First-principles data

a bilayer of H-WSTe (S-W-Te from the bottom) midway between AbA BaB and AbA CbC stacking (anion positions in capital letters, lowest atomic plane first) was studied in HSE06-D3(BJ) on r2SCAN+rVV10 geometries (remark: not checked against measurements; sensitive to the layer spacing, which this method didn't relax), where its total energy relative to the AbA BaB configuration equals 46.76 meV per unit cell.